Relaxed structures from a DFT study of these cases:
- bulk tetragonal (P42/nmc) HfO2; clamped to the polar phase's lattice in its (100) plane, pseudocubic indices, fourfold axis in the plane along the polar phase's long axis
- bulk rutile IrO2; stress-free
- a shorted capacitor of tetragonal (P42/nmc) HfO2 (100) between O-ended IrO2(100) electrodes; 8 cation planes thick, clamped to the polar phase's lattice, pseudocubic indices, fourfold axis in the plane along the polar phase's long axis, rutile IrO2 strained to fit the film, abrupt single-domain model

They can include metastable forms, forms that only their symmetry keeps from distorting, and reference structures, such as a clean host or a free molecule. Many lattices were held, and may come from another functional. Learned potentials proposed many of the starting structures, and made any amorphous part.

A periodic stack of film and electrode (48 Hf, 30 Ir and 156 O atoms), relaxed in r2SCAN+rVV10 with its third lattice vector free:
234
Lattice="5.2214 0 0 0 15.0354 0 -1.7011 4.3211 32.3857" pbc="T T T"
Hf 0.325 4.833 0.029
Hf 2.873 2.606 0.129
Hf 2.895 7.327 0.196
O 3.259 11.106 0.911
O 1.202 1.311 1.033
O 3.661 13.71 1.136
O 4.374 3.643 1.157
O 1.355 6.188 1.199
O 1.555 8.651 1.204
O 1.087 13.849 1.185
O 4.17 8.665 1.3
O 0.618 11.28 1.27
O 3.879 1.231 1.511
O 1.759 3.745 1.468
O 3.973 6.138 1.503
Hf 2.417 14.983 2.324
Hf 0.177 7.459 2.42
Hf 2.312 10.07 2.475
Hf 4.957 12.721 2.483
Hf 0.218 2.499 2.566
Hf 2.685 5.101 2.693
O 1.81 1.446 3.583
O 0.759 8.979 3.639
O 3.871 11.434 3.629
O 1.292 11.459 3.68
O 0.902 13.967 3.674
O 3.809 3.91 3.816
O 1.647 6.462 3.766
O 3.522 13.965 3.76
O 1.169 3.897 3.873
O 3.328 9.034 3.92
O 4.44 1.543 4.033
O 4.284 6.493 3.974
Hf 4.962 10.181 4.888
Hf 2.741 2.56 5.03
Hf 2.437 12.561 4.98
Hf 0.055 5.075 5.107
Hf -0.092 15.06 5.129
Hf 2.732 7.557 5.175
O 1.075 1.292 6.245
O 0.868 11.345 6.181
O 3.472 11.283 6.21
O 4.253 3.785 6.316
O 1.17 6.285 6.336
O 4.246 8.817 6.317
O 1.444 13.831 6.256
O 4.05 13.764 6.267
O 3.658 1.26 6.36
O 1.657 3.76 6.372
O 3.776 6.306 6.434
O 1.613 8.756 6.396
Hf -0.065 12.562 7.537
Hf 2.562 15.027 7.534
Hf 0.064 2.516 7.577
Hf 2.688 5.007 7.601
Hf 0.102 7.569 7.57
Hf 2.636 10.01 7.599
O 1.538 11.31 8.741
O 1.58 1.279 8.79
O 4.189 1.275 8.823
O 3.715 3.769 8.832
O 4.158 11.276 8.794
O 0.984 13.809 8.779
O 3.58 13.758 8.759
O 1.102 3.766 8.869
O 1.694 6.271 8.879
O 4.319 6.321 8.9
O 1.137 8.77 8.924
O 3.738 8.805 8.865
Hf 2.62 2.528 10.078
Hf 0.118 5.053 10.124
Hf 2.745 7.517 10.122
Hf 0.04 10.074 10.06
Hf 2.579 12.51 10.09
Hf -0.007 15.074 10.057
O 4.127 13.773 11.225
O 4.246 3.783 11.297
O 1.073 11.315 11.271
O 3.66 11.262 11.34
O 1.511 13.791 11.324
O 1.03 16.314 11.29
O 3.654 16.294 11.337
O 1.608 3.748 11.414
O 1.234 6.245 11.404
O 3.85 6.314 11.392
O 4.433 8.797 11.447
O 1.818 8.724 11.488
Hf 2.773 5.018 12.531
Hf -0.047 12.523 12.485
Hf 2.63 15.006 12.549
Hf -0.055 2.485 12.626
Hf 0.244 7.521 12.681
Hf 2.938 9.902 12.772
O 3.465 3.498 13.625
O -0.642 11.044 13.735
O 3.618 13.583 13.683
O 1.524 16.182 13.79
O 4.106 16.162 13.83
O 4.38 6.114 13.899
O 1.036 13.614 13.895
O 1.779 6.113 13.983
O 1.377 8.621 13.989
O 4.022 8.645 14.026
O 1.925 11.098 14.029
O 0.873 3.599 14.076
Hf 0.004 14.98 14.966
Hf 2.464 2.548 15.095
Hf 2.943 7.36 15.175
Hf 0.366 10.019 15.193
Hf 2.516 12.62 15.238
Hf 0.263 5.098 15.334
O 4.024 3.813 16.148
O 3.944 13.936 16.155
O 0.926 16.334 16.193
O 3.763 11.407 16.34
O 2.064 8.798 16.391
O 1.592 6.231 16.472
O 4.24 6.369 16.522
O 1.157 11.417 16.479
O 1.339 13.89 16.458
O 3.535 16.432 16.495
O 1.481 3.733 16.625
O -0.579 8.973 16.748
Hf -0.191 2.44 17.529
Hf -0.2 12.752 17.464
Hf 2.359 15.25 17.63
Hf 2.931 4.96 17.675
Hf 0.69 7.647 17.694
Hf 3.073 10.085 17.801
O -0.618 4.11 18.608
O 3.292 13.775 18.565
O 2.681 6.661 18.711
O 1.35 9.177 18.727
O 1.231 16.553 18.676
O -0.582 11.299 18.759
O 3.804 16.409 19.063
O 0.481 13.878 19.174
O 2.078 4.028 19.341
O 0.187 6.522 19.319
O 2.131 11.416 19.413
O 3.797 8.997 19.451
Ir 0.425 4.727 20.221
Ir 4.057 14.666 20.174
Ir 2.271 17.255 20.213
Ir 3.799 7.188 20.262
Ir 0.484 12.13 20.254
Ir 2.18 9.706 20.412
O 2.437 15.454 21.033
O 0.659 2.957 21.081
O 4.021 5.417 21.081
O -1.078 12.934 21.119
O 2.259 7.916 21.205
O 0.563 10.42 21.23
O 3.278 2.935 21.725
O 1.528 12.949 21.719
O -0.185 15.484 21.681
O 1.436 5.412 21.77
O -0.345 7.886 21.81
O 3.188 10.417 21.893
Ir 3.085 4.693 22.613
Ir 3.117 12.22 22.643
Ir 1.416 14.739 22.559
Ir -0.332 17.242 22.58
Ir 1.285 7.165 22.674
Ir -0.428 9.671 22.704
O 1.289 16.509 23.441
O -0.5 3.974 23.476
O 2.924 6.451 23.525
O -0.523 11.459 23.544
O 3.011 14.008 23.459
O 1.183 8.935 23.558
O 2.117 3.977 24.144
O 0.408 13.983 24.101
O 3.903 16.504 24.106
O 0.314 6.46 24.196
O 3.797 8.949 24.212
O 2.109 11.471 24.173
Ir 0.489 4.687 25.021
Ir 0.488 12.204 25.02
Ir -1.209 14.724 24.976
Ir 2.279 17.234 24.977
Ir -1.302 7.176 25.065
Ir 2.186 9.685 25.066
O 2.402 15.46 25.829
O 0.664 17.95 25.846
O -1.139 5.396 25.898
O 2.296 7.905 25.936
O 0.569 10.426 25.94
O -1.132 12.937 25.868
O 1.5 12.95 26.497
O -0.206 15.474 26.484
O 3.275 17.959 26.516
O 1.478 5.4 26.566
O -0.311 7.899 26.601
O 3.188 10.401 26.582
Ir 1.404 14.738 27.336
Ir 3.114 4.681 27.429
Ir 3.082 12.188 27.398
Ir -0.308 17.244 27.368
Ir 1.31 7.166 27.462
Ir -0.438 9.67 27.483
O 3.01 13.991 28.147
O 1.322 16.523 28.231
O -0.459 3.962 28.273
O 2.922 6.439 28.317
O -0.551 11.46 28.321
O 1.164 8.925 28.361
O 0.413 13.988 28.811
O -1.284 16.492 28.836
O 2.056 11.475 28.922
O 2.179 3.957 28.961
O 0.321 6.415 28.963
O -1.457 8.953 29.008
Ir -1.206 14.702 29.628
Ir 0.553 4.645 29.822
Ir -1.292 7.153 29.83
Ir 0.493 12.279 29.787
Ir 2.398 17.221 29.778
Ir 2.144 9.741 29.867
O -1.154 12.991 30.629
O 2.395 15.41 30.586
O -1.1 5.344 30.703
O 0.789 17.884 30.725
O 0.502 10.531 30.868
O 2.398 8 30.977
O 1.555 13.106 31.284
O -0.377 15.231 31.315
O 3.515 17.744 31.331
O 1.598 5.259 31.435
O -0.249 7.853 31.368
O 2.915 10.629 31.476
Hf 3.121 14.326 32.234
Hf 0.29 16.756 32.35
Hf 3.271 4.41 32.367
